First-principles data

amorphous InGaZnO4 quenched at 3 K/ps, In atom (neighbours O at 2.05, 2.08, 2.08, 2.27 and 2.48 Å; nearest metal In at 3.17 Å; 4.04 Å from the defect) at an O vacancy (charge +1; the missing O was bonded to 2 In and 1 Zn; nearest metals In at 2.0 Å, In at 2.1 Å, Zn at 2.1 Å, Ga at 2.9 Å and Zn at 3.4 Å) by r2SCAN (remark: a learned potential made the glass; this form is never the stable one in HSE06) -> s-orbital spin population in the atom's PAW sphere 0.005 electrons, α minus β p-electron population in the atom's PAW sphere 0.003 electrons, d-orbital spin population in the atom's PAW sphere 0.001 electrons
amorphous Ga2O3, Ga atom (neighbours O at 1.90, 1.92, 1.93, 2.05 and 2.12 Å; nearest metal Ga at 2.90 Å; 3.71 Å from the defect) at an O vacancy (charge +1; the missing O was bonded to 3 Ga; nearest metals Ga at 1.7 Å, Ga at 2.0 Å, Ga at 2.3 Å, Ga at 3.3 Å and Ga at 3.3 Å) by LAK on r²SCAN geometries (remark: a learned potential made the glass; this form is never the stable one in HSE06) -> s-orbital spin population in the atom's PAW sphere 0.004 electrons, α minus β p-electron population in the atom's PAW sphere 0.002 electrons, d-orbital spin population in the atom's PAW sphere 0.000 electrons
In-Ga-Zn oxide (amorphous, 5:1:6 metal atomic ratio), In atom (neighbours O at 2.11, 2.13, 2.14, 2.14 and 2.33 Å; nearest metal Zn at 3.02 Å; 5.2 Å from the defect) at an O vacancy (charge +1; the missing O was bonded to 2 In and 1 Ga; nearest metals Ga at 1.6 Å, In at 2.0 Å, Zn at 3.2 Å, Zn at 3.3 Å and In at 3.3 Å) by r2SCAN (remark: a learned potential made the glass; this form is never the stable one in HSE06) -> s-orbital spin population in the atom's PAW sphere 0.001 electrons, α minus β p-electron population in the atom's PAW sphere 0.001 electrons, d-orbital spin population in the atom's PAW sphere 0.001 electrons
In-Ga-Zn oxide (amorphous, 1:3:2 metal atomic ratio), H atom (neighbours Ga at 1.56 Å (which has 3 O), Zn at 1.92 Å (3 O); nearest O at 2.51 and 2.71 Å) at an O vacancy holding two H (charge +1; as two H on metals; the missing O was bonded to 1 In, 1 Ga and 2 Zn; nearest metals Ga at 1.7 Å, Zn at 1.9 Å, Zn at 2.3 Å, In at 2.8 Å and Zn at 3.5 Å) by LAK on r²SCAN geometries (remark: a learned potential made the glass; this form is never the stable one in HSE06) -> s-orbital spin population in the atom's PAW sphere 0.013 electrons
a-Ga-Zn-O (cation ratio Ga:Zn = 1:5), O atom (neighbours Ga at 1.84 Å (which has 3 O), Zn at 1.89 Å (4 O), Zn at 2.01 Å (4 O), Zn at 2.41 Å (4 O); 2.44 Å from the defect) at an O vacancy (charge +1; the missing O was bonded to 1 Ga and 3 Zn; nearest metals Ga at 1.7 Å, Zn at 1.9 Å, Zn at 2.2 Å, Zn at 2.7 Å and Zn at 3.3 Å) by LAK on r²SCAN geometries (remark: a learned potential made the glass; the structure isn't a minimum in HSE06; this form is never the stable one in HSE06) -> s-orbital spin population in the atom's PAW sphere 0.003 electrons, α minus β p-electron population in the atom's PAW sphere 0.064 electrons
a-Ga-Zn-O (cation ratio Ga:Zn = 5:1), Ga atom (neighbours O at 1.85, 1.91 and 1.92 Å; nearest metal Zn at 2.86 Å; 1.73 Å from the defect) with the most spin in its sphere at an O vacancy holding two H (charge +1; as H2; the missing O was bonded to 3 Ga; nearest metals Ga at 1.7 Å, Ga at 2.6 Å, Ga at 2.8 Å, Ga at 2.9 Å and Ga at 3.4 Å) by LAK on r²SCAN geometries (remark: a learned potential made the glass; this form is never the stable one in HSE06) -> s-orbital spin population in the atom's PAW sphere 0.207 electrons, α minus β p-electron population in the atom's PAW sphere 0.133 electrons, d-orbital spin population in the atom's PAW sphere -0.005 electrons
amorphous In-Zn oxide (In:Zn = 2:1), In atom (neighbours O at 2.08, 2.10, 2.10, 2.14 and 2.33 Å; nearest metal Zn at 3.13 Å; 2.52 Å from the defect) at an O vacancy (charge +1; the missing O was bonded to 4 In; nearest metals In at 1.7 Å, In at 2.4 Å, In at 2.5 Å, In at 2.8 Å and Zn at 3.6 Å) by HSE06 on r²SCAN geometries (remark: a learned potential made the glass; it may ionize in a larger cell; this form is never the stable one in HSE06) -> s-orbital spin population in the atom's PAW sphere 0.002 electrons, α minus β p-electron population in the atom's PAW sphere 0.001 electrons, d-orbital spin population in the atom's PAW sphere 0.001 electrons
amorphous In-Ga oxide (In:Ga = 1:1), O atom (neighbours Ga at 1.87 Å (which has 5 O), In at 2.09 Å (6 O), In at 2.19 Å (4 O), In at 2.40 Å (6 O); 3.54 Å from the defect) at an O vacancy (charge +1; the missing O was bonded to 2 In and 1 Ga; nearest metals In at 2.0 Å, In at 3.0 Å, Ga at 3.1 Å, Ga at 3.2 Å and Ga at 3.3 Å) by LAK on r²SCAN geometries (remark: a learned potential made the glass; this form is never the stable one in HSE06) -> s-orbital spin population in the atom's PAW sphere 0.008 electrons, α minus β p-electron population in the atom's PAW sphere 0.064 electrons